{"compound": "Ce2CuS4", "space_group": "I4/mmm", "method": "DFT (PBEsol)", "volume per atom [Å3/atom]": 20.1}